{"formula": "O interstitial in an W(110)-electroded amorphous Al₂O₃ stack", "case": "3.5 Å inside the electrode from interface 1, 8.8×10¹³ per cm²", "xc": "DFT (PBEsol)", "remark": "one site in one model; not checked against measurements", "formation energy at the Fermi energy of the electrode, using the O₂ molecule as the chemical potential reference [eV]": 0.08}
{"formula": "pair of neutral Sc and Sn atoms in vacuum", "case": "lowest electronic state found, positive if the Sn end is positive", "xc": "scalar-relativistic r2SCAN", "dipole moment μ at an interatomic distance of 0.6 Å [D]": -3.75, "dipole moment μ at an interatomic distance of 0.7 Å [D]": -2.44, "dipole moment μ at an interatomic distance of 0.8 Å [D]": -1.76, "dipole moment μ at an interatomic distance of 0.9 Å [D]": -3.86, "dipole moment μ at an interatomic distance of 1 Å [D]": -4.70, "dipole moment μ at an interatomic distance of 1.1 Å [D]": -5.25}
{"formula": "reaction RhCp(CO)2* + H* → Rh(CO)2* + CpH* on Rh(111) precovered with 12.7 H per nm²", "case": "1.57 nm² cell", "xc": "rev-vdW-DF2", "remark": "this method missed its lab check on clean surfaces' barriers; the barrier may be too high, as the path starts above the reactants' lowest state; no saddle was found on the path", "energy of the highest point on the proposed path relative to the reactants adsorbed separately [eV]": 2.43}
{"formula": "Be-substituted wurtzite Al₀.₆₇Sc₀.₃₃N, 6.25% on cation sites, with 2.08% of N sites vacant to compensate", "case": "stress-free, one quasi-random Al29Sc16Be3N47 cell", "xc": "hybrid DFT (HSE06)", "remark": "the same calculation in r2SCAN+rVV10 missed its lab check", "ε_∞,⊥": 4.75, "high-frequency dielectric constant parallel to the c axis": 4.98}
{"formula": "bare Ru(0001)", "case": "surface Ru atom (bonded to 9 Ru, and to F of the adsorbate; level with the adsorbate-free surface's top heavy atom; one of 8 alike) beside the adsorbed product of the step WF5* → WF4* + F* (earlier: WF6 dissociates at its bond to F), coverage 0.99 per nm²", "xc": "PBEsol ΔSCF on r2SCAN+rVV10 geometries", "remark": "its lab check passed, but had no case like this; the product may have lower forms", "Fermi-referenced Ru 3d5/2 XPS binding energy calibrated to a single measured peak [eV]": 279.77, "Ru 3d5/2 relative binding energy (substrate line set to zero) [eV]": -0.22}
{"formula": "elementary step Rh(CH₂CHCH₂)(CO)₂* → Rh(CH₂CHCH₂)(CO)* + CO* on RhAl(110) with mixed Al/Rh termination", "xc": "rev-vdW-DF2", "remark": "this method missed its lab check", "E_a from the adsorbed reactant [eV]": 0.28, "E_TS relative to the gas-phase reactant [eV]": -2.67}
{"formula": "nickel monosilicide (NiSi)", "sg": "Pnma", "case": "V_Ni-V_Si divacancy", "xc": "DFT (r2SCAN)", "remark": "not checked against measurements", "binding energy (Si vacancy and Ni vacancy, positive = bound) [eV]": 0.36}
{"formula": "MgCl₂ (bulk)", "sg": "R-3m", "case": "etch reaction MgCl2(s) + HCOOH(g) → MgCl(HCOO)(g) + HCl(g)", "xc": "RPBE//r2SCAN+rVV10", "remark": "only r2SCAN+rVV10 has a lab check's verdict", "energy of the overall reaction per atom removed [eV]": 1.39}
{"formula": "gas-phase reaction AlH2(NMe2) → AlH(NMe2) + H", "xc": "a collision-limit estimate on PBE0-D3(BJ)", "remark": "not checked against measurements", "log10(k∞,max/s⁻¹) at 200 °C": -20.4, "log10(k∞,max/s⁻¹) at 300 °C": -13.8, "log10(k∞,max/s⁻¹) at 400 °C": -9.3}
{"formula": "electron-attachment-induced cleavage of vapor-phase TeOF₂ into neutral TeF₂ and the atomic oxygen anion", "xc": "B2GP-PLYP-D3(BJ)//ωB97X-D3(BJ)", "remark": "not checked against measurements", "thermochemical threshold at 0 K [eV]": 2.97}
{"formula": "low-density a-InGaZnO₄ (ρ = 5.24 g/cm³)", "case": "In atom (with a share of the trapped electrons; neighbours O at 2.06, 2.10, 2.24 and 2.60 Å; nearest metal In at 2.78 Å; 4.71 Å from the defect) at interstitial H (charge -1; as a hydroxyl; nearest metals Zn at 2.3 Å, Zn at 2.6 Å, In at 2.9 Å, In at 3.0 Å and In at 3.3 Å)", "xc": "HSE06 on r2SCAN geometries", "remark": "such values missed their lab check, which had only other elements; a learned potential made the glass; metals trap two of the electrons, and in HSE06 such forms are almost never as stable as charge +1; the sign means little, as η is near 1", "¹¹⁵In NQCC (C_Q) [MHz]": -244, "EFG asymmetry parameter η": 0.92}
{"formula": "amorphous oxide with a metal composition of In:Ga:Zn = 5:1:3", "case": "O atom (bonded to 2 In and 1 Ga; 3.46 Å from the defect) at an O vacancy holding one H (charge +1; as H on metal; the missing O was bonded to 2 In, 1 Ga and 1 Zn; nearest metals In at 2.0 Å, In at 2.2 Å, Zn at 2.5 Å, Ga at 2.8 Å and Zn at 3.6 Å)", "xc": "DFT (r2SCAN)", "remark": "not checked against measurements; a learned potential made the glass; the structure isn't a minimum in HSE06; without the cell's charged background, about 0.2 eV higher per unit of positive charge; with the core hole its sign may differ", "O 1s binding energy shift in the initial-state approximation, relative to the O mean in the pristine film [eV]": 0.21, "ΔE_B(O 1s, initial state) with respect to the same site in the defect-free cell [eV]": -0.01}
{"formula": "CH₃N(CH₂)CH₃ dissociation into N(CH₃)₂ and CH₂ on the Al-terminated (110) surface of γ-TiAl", "xc": "rev-vdW-DF2", "remark": "not checked against measurements", "reaction energy with each species adsorbed separately [eV]": -0.75}
{"formula": "reaction SiH(NH₂)(g) + e⁻ → SiH(g) + NH₂⁻(g)", "xc": "r2SCAN-D4//ωB97X-D3(BJ)", "remark": "not checked against measurements", "thermochemical threshold at 0 K [eV]": 3.82}
{"formula": "CH₃C(O)CO_ads on copper (111)", "xc": "rev-vdW-DF2", "shortest interfacial O–Cu bond, adsorbate O to surface Cu [Å]": 2.07, "shortest interfacial C–Cu bond, adsorbate C to surface Cu [Å]": 2.04, "longest C-H bond length in the adsorbate [Å]": 1.10, "carbon–carbon bond length in the adsorbate [Å]": 1.49, "longest C-O bond length in the adsorbate [Å]": 1.28}
{"formula": "gas-phase reaction Si(CH2SiMe3)F3 → SiF3 + CH2SiMe3", "xc": "a collision-limit estimate on r2SCAN-D4//PBE0-D3(BJ)", "remark": "not checked against measurements", "log10(k∞,max/s⁻¹) at 200 °C": -24.3, "log10(k∞,max/s⁻¹) at 300 °C": -16.6, "log10(k∞,max/s⁻¹) at 400 °C": -11.1}